When a C-for-P substitution in trigonal B$_6$PN$_5$ (P31m) (doped with 16.7% carbon) is calculated with PBEsol, the calculated largest spacing between adjacent energy levels near the Fermi level is 3.372 eV and the calculated E$_{gap}$ (HOMO-LUMO) is 0.000 eV.
When ReTe2 (Pa-3) is calculated with optB88-vdW (remark: doubtful: it includes the strain energy of another functional's geometry), the formation enthalpy is 0.40 eV/atom.
When monoclinic KSbO$_2$(001) surface (C2/c) (film thickness 4.6 Å) is calculated with PBE+D3(BJ), the IP is 4.47 eV.
We ran PBE on monoclinic CaMgC$_4$(010) surface (Cm) (film thickness 3.7 Å) and found that its IP is 6.71 eV.
When the (11-20) surface of Al2CS (R-3m) (6.4 Å film) is calculated with PBE, the mean nearest-neighbour distance is 2.092 Å, the vertical distance between the film's topmost and bottommost nuclei is 5.204 Å and the min. internuclear distance is 1.978 Å.
When trigonal ordered Ga$_{0.5}$Al$_{0.5}$As(11$\bar{2}$0) surface (P3m1) (film thickness 10.0 Å) is calculated with r2SCAN (remark: doubtful: it includes the strain energy of another functional's geometry), the E$_{surf}$ is 0.71 J/m².
When orthorhombic ordered HfSi$_{0.5}$Ge$_{0.5}$O$_4$ (Immm) is calculated with PBEsol, the calculated density is 7.719 g cm⁻³, the mean nearest-neighbour distance is 1.869 Å, the a is 5.996 Å, the b-axis length is 6.417 Å, the c lattice constant is 6.550 Å and the Si–neighbour distance averaged over the 6 closest atoms is 1.835 Å.
We ran LDA on the (100) surface of Co2C (Pnnm) (8.6 Å film) and found that its density of states N(E) averaged over approximately E$_F$ ± 0.2 eV is 1.045 states/eV per atom, its spin polarization near the Fermi level is -41.75 % and its max. atomic spin moment m$_s$ is 0.739 μB.